Calculated properties

r²SCAN gives the complex formed by a F atom occupying an O lattice site and interstitial H in monoclinic hafnium oxide [P2_1/c] (4-fold Hf-coordinated O site, mean distance 2.20 Å, total magnetic moment 1 μB for q = -1 and 0 μB for q = -2, metastable configuration for q = -1) (remark: it has rearranged away from the named sites; one charge is never the lowest (negative U); such energies were too low in their lab check) a vertical photoionization energy (electron release from charge -2) of 1.00 eV.

PBE0-D4//rev-vdW-DF2 predicts that solid W(iPr-amd)(C5Me5)(CO)2 (molecular solid, SG P212121, 4 f.u./primitive cell) (remark: the same calculation in rev-vdW-DF2 missed its lab check on differences between like compounds) has a static sublimation energy (no vibrations) of 117.4 kJ/mol, a sublimation enthalpy at 298 K (estimated as the static energy minus 2RT) of 112.5 kJ/mol and a D4 dispersion part of the static sublimation energy of 126.8 kJ/mol.

PBEsol on rescaled r²SCAN geometries predicts that a free-standing 0.78 nm thick (111) film of RuAl [Pm-3m] (9 atomic layers, both faces Al-terminated, with 6.5 H atoms/nm² adsorbed in an ordered layer on the top face, 300 K, current along [10-1]) (remark: not checked against measurements) has a ballistic conductance per width (Fermi level shifted by -0.2 eV) of 7.26 G₀/nm, a ballistic conductance per width (Fermi level shifted by -0.1 eV) of 7.30 G₀/nm, a ballistic conductance per width (Fermi level shifted by +0.1 eV) of 6.16 G₀/nm and a ballistic conductance per width (Fermi level shifted by +0.2 eV) of 6.38 G₀/nm.

r²SCAN predicts that a free-standing 0.77 nm thick (100) film of NiSi [Pnma] (12 atomic layers, both faces Si-terminated and cut 0.87 Å above the next Ni layer, with 5.4 N atoms/nm² adsorbed in an ordered layer on the top face) (remark: partly reconstructed from the ideal cut) has a density of states at the Fermi level (per atom of the conductor) of 0.328 states/(eV atom).

r²SCAN + T-matrix and Boltzmann transport gives a substitutional Sr impurity in carbon (C) [Fd-3m] (q = -1, 1 unpaired spin, defect density 1e20 cm⁻³, without phonon-carrier scattering) (remark: this method missed its lab check on dopants that give free carriers; leaves out scattering by the defect's spin or reorientation; its structure depends on the supercell's size) a mean phonon-defect scattering rate from the force-constant change alone (4 THz) of 15 ns⁻¹, a mean phonon-defect scattering rate from the force-constant change alone (6 THz) of 440 ns⁻¹, a mean phonon-defect scattering rate from the force-constant change alone (8 THz) of 290 ns⁻¹, a mean phonon-defect scattering rate from the force-constant change alone (12 THz) of 190 ns⁻¹, a mean phonon-defect scattering rate from the force-constant change alone (16 THz) of 170 ns⁻¹ and a mean phonon-defect scattering rate from the force-constant change alone (24 THz) of 140 ns⁻¹.

HSE06 on r²SCAN geometries predicts that the twinned slab bounded by two (111) twin boundaries three interplanar spacings apart in beryllium telluride (BeTe) [F-43m] (for the pair of bounding faces) (remark: not checked against measurements) has a fault energy of 23.1 mJ/m².

PBEsol + Kubo-Greenwood predicts that randomly distributed Si_Zr substitutional defects in zirconium monosilicide (ZrSi) [Cmcm] (12% of Zr sites, equivalent to 6.2 per 100 total lattice sites, no thermal vibrations, isotropic average) (remark: not checked against measurements; many defects may have changed form on relaxing; not fully relaxed) has a residual resistivity of 146 μΩ cm and a residual resistivity per defect concentration of 23 μΩ cm per % of sites.

r²SCAN+rVV10 gives the etch step CH2F2(g) → CH2F (on 1 Si) + F (on 1 Si) (CH2F2 breaking its C-F bond) on bare p(2×2)-reconstructed Si(100) surface (buckled dimers) (supercell cross-section 1.18 nm²) (remark: not checked against measurements) an adsorption energy before reaction (negative if bound) of -0.29 eV, a reaction energy (from the separated reactants to the product) of -3.11 eV and a reaction energy (from the separated reactants to the product, at the best site found) of -3.29 eV.

r²SCAN+rVV10 predicts that monoclinic ZrO2 of space group P21/c doped with Gd at a 3.12% cation-site fraction and F at a 1.56% anion-site fraction (stress-free, Zr31GdO63F SQS supercell, one configuration) has a monoclinic angle of 99.1 degrees and a volume per cation site of 35.27 Å³.

DD-r²SCAN predicts that Cu on Si's site in Si2N2O [Cmc21] (in its lowest form at each charge) (remark: the supercell may bias an open shell's anisotropy; not checked against measurements) has a lowest principal value of the elastic dipole (positive if it expands the crystal) (charge -2, Fermi level at the valence band top) of 9.2 eV, a middle principal value of the elastic dipole (positive if it expands the crystal) (charge -2, Fermi level at the valence band top) of 11.4 eV and a highest principal value of the elastic dipole (positive if it expands the crystal) (charge -2, Fermi level at the valence band top) of 19.1 eV.

DD-PBE0 gives one added water molecule (whole or as two hydroxyls) in amorphous In-Zn oxide (In:Zn = 1:2) (at a site beside a void where it rests at charge 0 as two hydroxyls, with O bonded to Zn at 1.99 Å, In at 2.18 Å, In at 2.36 Å, and O bonded to In at 2.20 Å, In at 2.21 Å, Zn at 2.46 Å) (remark: a learned potential made the glass; not checked against measurements, and a related check on crystals missed; one site in one model) an energy as two hydroxyls less that as the whole molecule of -0.87 eV.

rev-vdW-DF2//r²SCAN+rVV10 gives bis(cyclopentadienyl)ruthenium adsorbed on a full inhibitor layer of acetylacetone (enol) (bound by Hacac → C5H7O2* + ½ H2; 3.4 per nm²) on bare TiN(100) surface (simulation cell cross-section 1.78 nm²) (remark: not checked against measurements) a molecular adsorption energy (negative if bound) of -0.51 eV.

RPBE//r²SCAN+rVV10 gives the etch step (*O)2SiF2 + HF(g) + NH3(g) → (*O)SiF3 + *OH + NH3(g) (HF breaking the Si-O back bond, with NH3 as the proton's relay) on amorphous SiO2 slab carrying 4.1 F atoms per nm² of surface (central Si with r(Si–F) = 1.56, 1.58 Å and r(Si–O) = 1.60, 1.61 Å before reaction, scissile bond 1.61 Å, A_cell = 1.45 nm²) (remark: not checked against measurements; a lower adsorbed state, with the proton already passed, may exist; one patch of a glass that a learned potential made; one site of one small amorphous model; the surface is metastable, as it has a lower form) a co-adsorption energy of both molecules before reaction (negative if bound) of -0.23 eV.

BEEF-vdW on rev-vdW-DF2 geometries predicts that an ordered monolayer of the phosphonic acid C8H19O3P (R-PO(OH)2 → RPO3H* + H*, R = octyl, H* on a surface anion) on bare (101)-oriented anatase TiO2 substrate (3.45 molecules/nm², 2 per cell) (remark: not checked against measurements) has a reaction energy per molecule (from the uncoated surface and the gas, negative if favourable) of -2.16 eV.

ωB97M-V on a saddle from the learned potential OrbMol-v2 predicts that the gas-phase oxygen atom transfer reaction MoO2I2 + CO → MoOI2 + CO2 (remark: not checked against measurements; DFT didn't confirm this saddle) has a transition-state electronic energy relative to the separated reactants (triplet path) of 239.7 kJ/mol.

rev-vdW-DF2 predicts that the reaction SiHI2* → SiHI* + I* on Si-terminated C49-TiSi2(021) (axes a < c < b) (remark: this method missed its lab check; the surface itself rearranges; the saddle has no imaginary mode on a rigid slab) has an activation barrier from the adsorbed reactant of 0.09 eV.

r²SCAN ΔSCF predicts that the complex formed by a F atom occupying an O lattice site and a N atom occupying an O lattice site in ordered Hf0.5Zr0.5O2 [Pc] (polar orthorhombic phase, Hf and Zr in alternate (001) planes, charge -2, on the O site with 2 Zr at 2.04 to 2.16 Å and 1 Hf at 2.13 Å and the O site with 2 Hf at 2.12 to 2.24 Å and 2 Zr at 2.15 to 2.26 Å, atom: Zr with 5 O at 2.11 to 2.29 Å, 1 N at 2.13 Å and 1 F at 2.23 Å, 2.1 Å from the defect) (remark: such values missed their lab check, which had only other elements) has a core-level Zr 3d binding-energy shift (relative to the perfect crystal) of -1.69 eV, an initial-state part of the Zr 3d shift (relative to the perfect crystal) of -0.77 eV and a final-state (screening) part of the Zr 3d shift (relative to the perfect crystal) of -0.92 eV.

PBEsol on r²SCAN geometries gives vacancy-mediated Al diffusion in copper (Cu) [Fm-3m] (on the Cu sublattice, in a pair with one Cu vacancy) (remark: the same calculation in r2SCAN missed its lab check on differences between solutes) an activation energy of diffusion with equilibrium vacancies of 1.95 eV and an activation energy of diffusion at a fixed vacancy concentration of 0.70 eV.

harmonic transition-state theory on RPBE//rev-vdW-DF2 gives the reaction Ti(CH3)CpCl2* → TiCpCl2* + CH3* on Al-terminated Al3Ti(110) (remark: the barrier may be far too high, as the path may not begin at the reactant's lowest pose; only an estimate, as no saddle converged) a log10 of the forward rate constant in s⁻¹ (200 °C) of 8.2, a log10 of the forward rate constant in s⁻¹ (300 °C) of 9.0, a log10 of the forward rate constant in s⁻¹ (400 °C) of 9.5 and a log10 of the backward rate constant in s⁻¹ (300 °C, per site at unit coverages) of -1.1.

RPBE//rev-vdW-DF2 gives decomposition of adsorbed CCHCHC to adsorbed CHCHC and adsorbed atomic carbon on the Ir(211) surface (remark: a much lower path may exist) an activation barrier from the adsorbed reactant of 1.25 eV.

r²SCAN predicts that an interstitial Sr in organosilicate glass (SiCOH) with CH2 making up a quarter of the inter-silicon bridges (E_F = E_CBM − E_g/2) (remark: not checked against measurements; the glass is a bond-switching model) has a most stable charge state of 2 e.

r²SCAN gives interstitial H in tungstenite (tungsten disulfide) [P6_3/mmc] (2H polytype, at the measured lattice, charge +1, D3h symmetry, atom: the defect's H, with 3 W as neighbours) an on-site force constant (stiffest axis, with all other atoms held) of 9.33 eV/Å², an on-site force constant (middle axis, with all other atoms held) of 9.20 eV/Å², an on-site force constant (softest axis, with all other atoms held) of 1.98 eV/Å² and a harmonic zero-point energy with H less that with D of 70 meV.

RPBE on rescaled r²SCAN geometries (VASP) gives substitutional Si on the Al site at the (111) intrinsic stacking fault in aluminum (Al) [Fm-3m] (with respect to the same site in the bulk) (remark: not checked against measurements) a site energy (1.2 Å from the fault's middle, in hexagonal stacking) of -0.035 eV and a site energy (3.5 Å from the fault's middle, in cubic stacking) of -0.003 eV.

HSE06 on r²SCAN geometries gives the metal atom (of those within 4 Å) whose 1s level changes most at an O vacancy (charge +2) in a-InGaO (In:Ga = 1:1) (remark: such values missed their lab check, which had only other elements; a learned potential made the glass; some sites include a lasting rearrangement of the glass) a size of the quadrupole coupling C_Q of ¹¹⁵In (mean over 10 sites where that is In) of 255 MHz, a size of the quadrupole coupling C_Q of ¹¹⁵In (lowest of 10 sites where that is In) of 105 MHz, a size of the quadrupole coupling C_Q of ¹¹⁵In (highest of 10 sites where that is In) of 414 MHz, a scatter (1σ) of the size of the quadrupole coupling C_Q of ¹¹⁵In (over 10 sites where that is In) of 93 MHz, a size of the quadrupole coupling C_Q of ¹¹⁵In (mean over the 4 sites where it's bonded to 5 O) of 220 MHz and a size of the quadrupole coupling C_Q of ¹¹⁵In (mean over the 4 sites where it's bonded to 6 O) of 256 MHz.